Simulation summary

crystal	case	theory	remark	electronic energy of the post-reactive complex measured from the reactants at infinite separation [kJ mol⁻¹]
the aqueous cleavage of the Si-O bond of Si(OH)3-OGa(OH)2(H2O) (a cluster model of a silicate of Ga) by acid hydrolysis with H3O⁺	3 further explicit waters, etchant at 1 mol/L, associative path	ωB97M-V/SMD//B3LYP-D4	this method missed its lab check; includes the metal's uptake of water; the metal may hold too few waters; forms with a further bridge, which can be much lower, were left out	-78.4
Zr–O bond cleavage in Zr(OH)F2-OZr(OH)3 (a cluster model of ZrO2) by HF in aqueous solution	3 additional explicit water molecules, 1 M etchant, pathway in which the metal first binds the incoming group	ωB97M-V/SMD//B3LYP-D4	this method missed its lab check; includes the metal's uptake of water; the metal may hold too few waters; forms with a further bridge, which can be much lower, were left out	-167.0
Si-O bond cleavage in Si(OH)2F-OH by H2F3⁻ in aqueous solution	3 additional explicit water molecules, 1 M etchant, associative mechanism	ωB97M-V/SMD//B3LYP-D4	this method missed its lab check	-93.9
aqueous cleavage of the Si-Si bond of Si(OH)F-Si on an edge of a ten-atom silicon cage capped with H, as on a (100) face (a cluster model of silicon), by HF with H3O⁺	explicit solvation by 3 extra waters, 1 molar etchant in preassociated form, associative channel	ωB97M-V/SMD//B3LYP-D4	this method missed its lab check	-151.4
Si-Si scission by F⁻(aq) (Si model cluster: SiH(SiH3)2-SiH3)	4 additional explicit water molecules, 1 M etchant, associative mechanism	ωB97M-V/SMD//B3LYP-D4	this method missed its lab check	-72.3
ring opening of SiH2(SiH2)5 at the SiH2-SiH2 Si-Si bond by aqueous F⁻, a cluster model of amorphous silicon	3 additional explicit water molecules, 1 M etchant, associative mechanism	ωB97M-V/SMD//B3LYP-D4	this method missed its lab check	-83.7
Si-O bond cleavage in Si(OH)3-OH by HF2⁻ in aqueous solution	6 additional explicit water molecules, 1 M etchant, associative mechanism	ωB97M-V/SMD//B3LYP-D4	this method missed its lab check	-67.9
aqueous cleavage of the Zn-O bond of Zn(OH)(H2O)2-OSn(OH)3 (a cluster model of an oxide of In, Ga, Zn or Sn, such as IGZO or ITO) by H2O2 (keeping its O-O bond)	3 additional explicit water molecules, 1 M etchant, pathway in which the metal first binds the incoming group	ωB97M-V/SMD//B3LYP-D4	this method missed its lab check; includes the metal's uptake of water; the metal may hold too few waters; forms with a further bridge, which can be much lower, were left out	-134.5
acid hydrolysis of the Si–N bond in the silicon nitride cluster model Si(OH)3-NHSiH3 by H3O⁺ in aqueous solution	4 additional explicit water molecules, 1 M etchant, associative mechanism	ωB97M-V/SMD//B3LYP-D4	this method missed its lab check	-103.1
aqueous reaction Si(OH)3-NHSiH3 + OH⁻ (Si–N scission, SiN_x cluster model)	6 additional explicit water molecules, 1 M etchant, associative mechanism	ωB97M-V/SMD//B3LYP-D4	this method missed its lab check	-109.8
attack of F⁻(aq) that cleaves the Zr–O linkage in Zr(OH)3–OSi(OH)3 (a molecular model of zirconium silicate)	3 additional explicit water molecules, 1 M etchant, pathway in which the metal first binds the incoming group	ωB97M-V/SMD//B3LYP-D4	this method missed its lab check; includes the metal's uptake of water; the metal may hold too few waters; forms with a further bridge, which can be much lower, were left out	-133.1
Zr-O bond-breaking reaction in wet etching of Zr silicate by aqueous H3PO4 (cluster model Zr(OSiH3)2(OH)-OSiH3)	3 additional explicit water molecules, 1 M etchant, pathway in which the metal first binds the incoming group	ωB97M-V/SMD//B3LYP-D4	this method missed its lab check; includes the metal's uptake of water; the metal may hold too few waters; forms with a further bridge, which can be much lower, were left out	-129.6